Crystal  Symmetry  System  Theory  Remark  Result
Ni  Fm3̄m, no. 225  vacancy-trapped phosphorus, ferromagnetic, P with 12 Ni neighbors  RPBE  -  P vibrational energy ħω (lowest of three modes, frozen host lattice) 20 meV; intermediate ħω of the three localized P modes in a rigid host lattice 20 meV; highest vibrational mode energy ħω of P (host atoms fixed) 20 meV
MgO  -  Mg-site Hf (HfMg), net spin moment: 0 μB for charge +2, 1 μB for charge +1  HSE06 + one-dimensional multiphonon theory  from an extrapolated curve; other routes probably dominate; such values missed their lab check badly, and real capture can be far faster  direct nonradiative multiphonon electron capture cross section at T = 300 K, initial charge state +2 6.7e-17 cm²; direct nonradiative multiphonon electron capture cross section at T = 150 K, initial charge state +2 1.4e-16 cm²; direct nonradiative multiphonon electron capture cross section at T = 450 K, initial charge state +2 4.3e-17 cm²; Cn (300 K, direct multiphonon capture, defect charge q = +2 before capture) 1.3e-09 cm³/s; Eσ for electron capture near 300 K, initial charge state q = +2 -0.03 eV
gaseous SeH(OSiMe3)  -  name: hydrido(trimethylsiloxo)selenium  ωB97M-V//ωB97X-D3(BJ)  not checked against measurements; spin-contaminated  vertical photodetachment energy of the anion 2.91 eV
Nb3 cluster adsorbed on clean AlN(101̄0)  -  most favorable adsorption geometry found, cluster unreacted with the surface  DFT (PBEsol)  the same calculation in r2SCAN+rVV10 missed its lab check; the program warned about an electronic state; the flat form isn't level  binding energy per atom relative to free atoms (positive = bound) 5.76 eV
reaction of TaHCl₄ with H₂ to form TaH₂Cl₃ and HCl in the gas phase  -  -  ωB97X-D3(BJ)  -  interatomic distance R(Ta-H) of the newly created bond in the first product 1.74 Å; Ta-H Mayer BO (bond formed, product 1) 0.98; net atomic charge of Ta in the first product by Hirshfeld partitioning 0.57 e; d(H–Cl) of the new bond in the second product 1.28 Å; MBO of the newly formed H–Cl bond in product 2 0.99
amorphous In-Zn oxide (In:Zn = 5:1)  -  O atom (bonded to 4 In; 3.90 Å from the defect) at an O vacancy (charge +2; the missing O was bonded to 3 In; nearest metals In at 2.1 Å, In at 2.1 Å, In at 2.7 Å, Zn at 3.0 Å and In at 3.8 Å)  LAK on r²SCAN geometries  such values missed their lab check; a learned potential made the glass  ¹⁷O quadrupolar coupling constant C_Q 2.16 MHz
α-Al₂O₃  R3̄c, no. 167  Hf–Mg defect pair (HfAl–MgAl), charge +1, spin 1/2, about C1 symmetry, nucleus: Al with 6 O at 1.85 to 1.95 Å, 3.28 Å from the atom with the most spin  r²SCAN on HSE06 geometries  the sign means little, as η is near 1  ²⁷Al CQ 1.82 MHz
reaction of SiH₂INH₂ with NH₃ to form SiH₂(NH₂)₂ and HI in the gas phase  -  -  transition-state theory with Eckart tunneling on r²SCAN-D4//ωB97X-D3(BJ)  the same calculation in ωB97M-V missed its lab check on rates; a lower saddle may exist  log₁₀ of the rate coefficient in cm³ molecule⁻¹ s⁻¹ at 100 °C in the high-pressure limit -19.0; log₁₀ of the rate coefficient in cm³ molecule⁻¹ s⁻¹ at 200 °C in the high-pressure limit -17.9; log₁₀ of the rate coefficient in cm³ molecule⁻¹ s⁻¹ at 300 °C in the high-pressure limit -17.1; log₁₀ of the rate coefficient in cm³ molecule⁻¹ s⁻¹ at 400 °C in the high-pressure limit -16.6
amorphous Ga-Zn oxide (Ga:Zn = 1:1)  -  O atom (bonded to 1 Ga and 2 Zn; 3.46 Å from the defect) at an O vacancy holding one H (charge +1; as H on metal; the missing O was bonded to 2 Ga and 2 Zn; nearest metals Ga at 1.8 Å, Ga at 2.1 Å, Zn at 2.4 Å, Zn at 2.4 Å and Zn at 3.5 Å)  HSE06 on r²SCAN geometries  such values missed their lab check; a learned potential made the glass  ¹⁷O quadrupolar coupling constant C_Q 5.28 MHz
Fe_6 cluster on β-Si₃N₄(101̄0) with 4.5 NH₂ and 4.5 NH groups per nm²  -  most favorable adsorption geometry found, cluster unreacted with the surface  DFT (PBEsol)  the same calculation in r2SCAN+rVV10 missed its lab check; rests on an intact structure that is metastable against reacting with the surface  energy to split into supported clusters of 4 and 2 atoms 3.78 eV; energy to split into supported clusters of 3 and 3 atoms 3.51 eV
transition state of the gas-phase protolysis Ta((CH3)3CN)(N(CH3)2)3 + (CH3)2NNH2 → Ta(CH3N(CH3)NH)((CH3)3CN)(N(CH3)2)2 + HN(CH3)2  -  singlet pathway  ωB97X-D3(BJ)  -  forming H–N bond length 1.33 Å; Mayer bond order (MBO) of the H–N bond being formed 0.42
Si₄O₅N₂/Si(001)  -  added N atom (bonded to 1 H at 1.02 Å and 2 Si at 1.69 to 1.74 Å; 0.2 Å into the amorphous Si4O5N2 from the interface) at an O vacancy with added NH (charge 0; 0.2 Å into the amorphous Si4O5N2 from the interface) in a stack  PBEsol ΔSCF on HSE06 geometries  atoms' shifts narrowly missed their lab check; one small model of the interface  ΔEB(N 1s) referenced to the average line position inside the a-Si₄O₅N₂ layer without the defect -0.63 eV; initial-state contribution to the N 1s core-level shift relative to the mean line position inside defect-free amorphous Si₄O₅N₂ -0.11 eV; N 1s final-state shift, referenced to the mean peak position in the interior of the pristine amorphous Si₄O₅N₂ -0.52 eV
Ta₂N  P3̄1m, no. 162  Fe dissolved, element-rich limits at μi = μi(pure element) or where a vacancy formation energy reaches zero, other compounds neglected  optB86b-vdW on r²SCAN geometries  not checked against measurements  equilibrium activation energy for diffusion by the interstitial mechanism, relative to its most stable site (Ta-rich limit) 3.59 eV; equilibrium activation energy for diffusion by the interstitial mechanism, relative to its most stable site (N-rich limit) 5.14 eV
pristine Ru(0001)  -  band of the umbrella of CH3 bonded to three Ru (one mode per cell) at the reacting site after the step SiMe3* → SiMe2* + Me* (earlier: SiMe3(NMe2) dissociates at its bond to NMe2), cell area 1.0 nm²  rev-vdW-DF2  such values missed their lab check in r2SCAN+rVV10; the product may have lower forms  harmonic wavenumber 1146 cm^-1
gaseous IrCp(SMe2)  -  name: (cyclopentadienyl)(dimethyl sulfide)iridium  binary-encounter-Bethe (BEB) theory on G0W0 levels//ωB97X-D3(BJ)  not checked against measurements; a ground state's spin is unsure  total electron impact ionisation cross-section at 8 eV 1.24 Å²; total electron impact ionisation cross-section at 10 eV 3.41 Å²; total electron impact ionisation cross-section at 12 eV 5.86 Å²; total electron impact ionisation cross-section at 15 eV 9.83 Å²; total electron impact ionisation cross-section at 20 eV 16.8 Å²; total electron impact ionisation cross-section at 30 eV 26.0 Å²
RhSi  Pnma, no. 62  P in an interstitial position (Pᵢ), lowest-energy site, P kicks out Si and occupies its site, P coordinated by 6 Rh and 2 Si, host Si displaced off-lattice, P referenced to gas-phase P2  r2SCAN meta-GGA  not checked against measurements; the lowest interstitial has a host atom off its site, which may take a high barrier to reach; in the undisturbed crystal it would dissolve less, bind to vacancies more strongly and perhaps move faster  solution energy E_sol excluding zero-point energy 1.55 eV; solution energy E_sol including zero-point energy 1.58 eV